DFT results

Q: What does harmonic transition-state theory on rev-vdW-DF2 give for the reaction Mo(CH2CHCH2)Cp(CO)2* → Mo(CH2CHCH2)(CO)2* + (Cp)* on Mo(110) precovered with 1.7 (Cp) per nm² (simulation cell of 1.75 nm² in the surface plane) (remark: this method missed its lab check on clean surfaces' barriers; an adsorbed state may be short-lived; a lower path may have been missed; only an estimate, as no saddle converged; may be too fast, as any rise to the separated fragments isn't counted; DFT didn't follow the whole path)?
A: The log10(kf/s⁻¹) at 200 °C is -11.8, the log10(kf/s⁻¹) at 300 °C is -7.1 and the log10(kf/s⁻¹) at 400 °C is -3.8.

Task: estimate the harmonic transition-state theory on rev-vdW-DF2 result for the reaction Ru(cymene)(chd)* → Ru(cymene)* + chd* on Ru(0001) precovered with 0.6 cymene per nm² (1.59 nm² cell, chd: 1,3-cyclohexadiene, cymene: p-cymene) (remark: this method missed its lab check on clean surfaces' barriers; DFT didn't follow the whole path; the saddle is mainly another motion than the bond's breaking; may be too fast, as any rise to the separated fragments isn't counted).
Answer: log10(kf/s⁻¹) at 200 °C -25.1, log10(kf/s⁻¹) at 300 °C -18.2, log10(kf/s⁻¹) at 400 °C -13.4 and log10 of the unblocked reaction probability per gas-surface encounter at 300 °C (no blocking by the layer) -23.2